monoclinic Co3PtNi2 [P2/m] was studied in HSE06 (remark: doubtful: the cell isn't fully relaxed), where its density of electronic states g(E) within roughly 0.2 eV on either side of the Fermi level equals 0.302 states/eV per atom, its spin polarization ratio near the Fermi energy equals -28.90 % and its maximum local spin moment equals 2.324 μ_B.

tetragonal BaAgCuSb2 [P4/nmm] was studied in r2SCAN, where its volume per atom equals 25.2 Å³ per atom.

monoclinic ordered BaHg2Si1.5Ge0.5O7 [Pm] was studied in DD-PBE0, where its theoretical minimum direct band gap equals 3.249 eV.

Measurements on CdS (phase not stated) find a density of 4.82 g/cm³ (single crystal, hexagonal, class 6mm). tetragonal cadmium(II) sulfide [P42/mnm] was studied in HSE06, where its mass density equals 4.468 g/cc, its ⟨dNN⟩ equals 2.522 angstrom, its a-axis lattice constant equals 7.158 angstrom, its lattice constant c equals 4.192 angstrom and its average Cd-site bond length (4 nearest neighbors) equals 2.555 angstrom.

tetragonal TaCu2Al5 [I4/mmm] was studied in HISS, where its density of electronic states g(E) within roughly 0.2 eV on either side of the Fermi level equals 0.286 states/eV per atom.

triclinic C5H9NO3S [P1] (under 3 GPa) was studied in r2SCAN+rVV10, where its theoretical bandgap energy equals 4.35 eV.

Within r2SCAN+D3(BJ), S [Cmcm] (at 4.5 GPa) is found to have an effective mass of electrons of 0.49 m0.

monoclinic Mg2Pd2TeSeO12 [C2] was studied in HSE06, where its theoretical bandgap energy equals 3.47 eV.